DFT results

When the gas-phase reaction GeH3(NEt2) → GeH3(NHEt) + C2H4 is calculated with ωB97M-V//PBE0-D3(BJ) (remark: not checked against measurements), the reaction enthalpy change, ΔH_rxn (298 K) is 72.9 kJ/mol, the Δ_rG (298 K, 1 bar) is 23 kJ/mol, the Δ_rG (500 K, 1 bar) is -11 kJ/mol and the Δ_rG (700 K, 1 bar) is -45 kJ/mol.
We ran PBE0-D3(BJ) on the gas-phase reaction Mg(EtCp)2 + H2O → Mg(EtCp)(OH) + EtCpH (remark: not checked against measurements) and found that its reaction enthalpy change, ΔH_rxn (298 K) is 43.6 kJ/mol and its molar reaction entropy Δ_rS_m at 298 K and 1 bar is 63 J/(mol K).
We ran ωB97M-V//ωB97X-D3(BJ) on the gas-phase reaction Mo(CO)5 + cyclo[NHSiH2NHSiH2] → MoH(cyclo[NSiH2NHSiH2])(CO)5 (second reactant: a molecular model of a silazane ring of two Si; surface modeled: silicon nitride) (remark: not checked against measurements; a structure keeps a stray imaginary mode) and found that its enthalpy change from reactants to products at 298 K is 11.9 kJ/mol, its Gibbs free energy of reaction at 100 °C and 1 bar is 68.9 kJ/mol, its Gibbs free energy of reaction at 200 °C and 1 bar is 85.3 kJ/mol, its Gibbs free energy of reaction at 300 °C and 1 bar is 101.6 kJ/mol and its Gibbs free energy of reaction at 400 °C and 1 bar is 117.9 kJ/mol.
We ran r²SCAN-D4//PBE0-D3(BJ) on the gas-phase reaction SnMe3(O2CH) → SnHMe3 + CO2 (remark: not checked against measurements) and found that its reaction enthalpy change, ΔH_rxn (298 K) is 50.2 kJ/mol.
We ran CCSD(T)//PBE0-D3(BJ) on the gas-phase reaction MoO2(acac)2 → MoO(acac)2 + O (acac: acetylacetonate) (remark: not checked against measurements; a ground state's spin is unsure) and found that its molar enthalpy of reaction at 298 K is 529.2 kJ/mol.
We ran r²SCAN-D4//PBE0-D3(BJ) on the gas-phase reaction InH2(OiPr) → InH2(OH) + propene (remark: not checked against measurements) and found that its reaction enthalpy change, ΔH_rxn (298 K) is 61.6 kJ/mol.
When the gas-phase reaction Zr(MeCp)2Me(OMe) → Zr(MeCp)2HMe + HCHO is calculated with ωB97M-V//PBE0-D3(BJ) (remark: not checked against measurements), the reaction enthalpy change, ΔH_rxn (298 K) is 234.0 kJ/mol, the Δ_rG (298 K, 1 bar) is 187 kJ/mol, the Δ_rG (500 K, 1 bar) is 153 kJ/mol and the Δ_rG (700 K, 1 bar) is 120 kJ/mol.
We ran CCSD(T)//PBE0-D3(BJ) on the gas-phase reaction AlH3(NMe3) + NH3 → AlH2(NH2)(NMe3) + H2 (remark: not checked against measurements) and found that its reaction enthalpy change, ΔH_rxn (298 K) is -68.4 kJ/mol.
When the bimolecular gas-phase exchange TiF4 + BH3 → TiHF3 + BH2F is calculated with PW6B95-D3(BJ)//ωB97X-D3(BJ) (remark: not checked against measurements), the enthalpy change from reactants to products at 298 K is 42.1 kJ/mol.
We ran r²SCAN-D4//ωB97X-D3(BJ) on the gas-phase reaction CH3CH2OH + Si(OCH3)(OSiH3)3 → Si(OH)(OSiH3)3 + CH3CH2OCH3 (second reactant: a molecular model of a methoxy group; surface modeled: silica) (remark: not checked against measurements) and found that its enthalpy change from reactants to products at 298 K is -18.1 kJ/mol.
We ran PBE0-D3(BJ)//ωB97X-D3(BJ) on the gas-phase ligand exchange TaF5 + TiCl4 → TaClF4 + TiCl3F (remark: not checked against measurements) and found that its enthalpy change from reactants to products at 298 K is 6.1 kJ/mol.
When the reaction of NbBr5 with HCOOH to form Nb(HCOO)Br4 and HBr in the gas phase is calculated with ωB97M-V//ωB97X-D3(BJ) (remark: this method missed its lab check on transition metals' reaction enthalpies), the enthalpy change from reactants to products at 298 K is -16.4 kJ/mol, the Gibbs free energy of reaction at 100 °C and 1 bar is -9.6 kJ/mol, the Gibbs free energy of reaction at 200 °C and 1 bar is -8.0 kJ/mol, the Gibbs free energy of reaction at 300 °C and 1 bar is -6.6 kJ/mol and the Gibbs free energy of reaction at 400 °C and 1 bar is -5.3 kJ/mol.